{"compound": "AlB2-type ScB2", "method": "DFT (PBE)", "density of electronic states g(E) within roughly 0.2 eV on either side of the Fermi level [states/eV per atom]": 0.304, "Fermi velocity averaged over the Fermi surface [10⁵ m/s]": 6.015}
{"compound": "orthorhombic Lu2YN3", "space_group": "Immm, No. 71", "method": "DFT (r2SCAN)", "mean atomic volume [Å^3/atom]": 13.7}
{"compound": "WSe2", "system": "neutral vacant Se site (Va_Se) in a sheet, 36 atoms/cell", "method": "hybrid DFT (HSE06)", "calculated largest energy gap near the Fermi level [eV]": 1.811, "calculated energy gap between occupied and unoccupied states [eV]": 1.811}
{"compound": "trigonal Rb2PtC2", "space_group": "P-3m1, No. 164", "system": "(11-20)-oriented surface, 8.2 Å slab", "method": "DFT (r2SCAN)", "ionization energy [eV]": 2.30}
{"compound": "PdPt", "system": "(101) film, about 11 Å thick ({111} on the underlying cubic axes), with Au for the outermost Pd", "method": "DFT (PBE)", "calculated energy gap [eV]": 0.00}
{"compound": "CrF3", "space_group": "R-3c", "system": "Ti substituting for Cr, 1 in 8", "method": "DFT (r2SCAN)", "net spin magnetic moment per cell [Bohr magnetons]": 22, "largest on-site spin moment [Bohr magnetons]": 2.978}
{"compound": "CoAuGe2", "space_group": "Pmn21", "method": "DFT (PBE)", "calculated energy gap [eV]": 0.00}
{"compound": "tetragonal SnHfO4", "space_group": "I41md, No. 109", "system": "(110)-oriented surface, 9.7 Å slab", "method": "PBE0@PBE", "calculated energy gap [eV]": 4.86}
{"compound": "orthorhombic Li4Mg2SiSn", "space_group": "Cmm2, No. 35", "system": "neutral vacant Si site (Va_Si), 32 atoms/cell", "method": "B3LYP", "remark": "doubtful", "net spin magnetic moment per cell [Bohr magnetons]": 0.000}
{"compound": "tetragonal WMoGe2Si2", "space_group": "P4mm, No. 99", "system": "Ga dopant on a Ge site (Ga_Ge) (next to 1 Mo, 5 Si and 4 W), 12.5% Ga substitution", "method": "DFT (PBEsol)", "density of electronic states g(E) within roughly 0.4 eV on either side of the Fermi level [states/eV per atom]": 0.212}
{"compound": "rutile GeO2", "system": "(100)-oriented surface, 20.1 Å slab", "method": "SCAN", "calculated energy gap [eV]": 2.02, "measured": "bulk GeO2 (rutile, P42/mnm): band gap 4.68 eV"}
{"compound": "hexagonal BP", "space_group": "P63/mmc, No. 194", "system": "2D sheet, 3 layers thick", "method": "DFT (LDA)", "ionization energy [eV]": 5.32}